Calculated properties

Y3Au2Ga (P4/mmm), +0.75% uniaxial strain along [100] / GGA-PBEsol / electronic DOS in a window of about ±0.2 eV centered on the Fermi energy: 0.589 states/eV per atom / strain energy: 0.421 meV/atom / applied uniaxial stress (σ > 0 for tension): 0.544 GPa
In<sub>3</sub>Al<sub>3</sub>P<sub>5</sub>Bi (P3m1) / r2SCAN+rVV10 (remark: doubtful: it includes the strain energy of another functional's geometry) / formation energy per atom: -0.35 eV per atom
Sr<sub>2</sub>Sc<sub>3</sub>InO<sub>8</sub> (Cm), under biaxial strain of +0.75% in the (100) plane / HSE / theoretical energy gap: 4.78 eV
Sr<sub>2</sub>K<sub>3</sub>TlO<sub>4</sub> (Cm) / rVV10 (remark: doubtful) / hole conductivity effective mass (directional harmonic mean): 3.290 m0
Ge<sub>2</sub>SnTe<sub>2</sub>S<sub>2</sub> (Cm) / DFT-LDA (remark: doubtful: it includes the strain energy of another functional's geometry) / formation energy per atom: -0.22 eV per atom
MgGa2Se3Te (P1), +1.5% uniaxial strain along [010], other dimensions held / SevenNet-0+D3(BJ) (machine-learned potential) / strain energy: 0.946 meV/atom / applied uniaxial stress (σ > 0 for tension): 0.762 GPa
KAgTe (P4/nmm) / PET-OMAD-S (machine-learned potential) / formation energy per atom: -0.59 eV per atom
Sc<sub>3</sub>Pd<sub>2</sub>Mg (P4/mmm) / rev-vdW-DF2 (remark: doubtful: it includes the strain energy of another functional's geometry) / formation energy per atom: -0.64 eV per atom
ordered Ga<sub>0.2</sub>Al<sub>0.8</sub>P (I-4m2), fixed GaAl<sub>4</sub>As<sub>5</sub> cell / r²SCAN / theoretical energy gap: 2.08 eV
Co<sub>3</sub>Si (P6<sub>3</sub>/mmc), [0001] axis strained uniaxially by -2.4% / GFN1-xTB (tight binding) / V/N: 10.4 Å³/atom
Ni3N (P6322) / HSE / V/N: 9.6 Å³/atom
Ti<sub>2</sub>GaB<sub>3</sub> (Imm2) / PET-OMat-S (machine-learned potential) / bulk modulus B: 185 GPa